DFT results

hexagonal ordered Ta0.5Nb0.5N (P-6); DFT (PBEsol); lowest optical phonon at the zone centre (negative if imaginary): 155.4 cm⁻¹
trigonal titanium dioxide (P3121); MACE-MPA-0 (machine-learned potential); lowest optical phonon at the zone centre (negative if imaginary): 74.67 cm⁻¹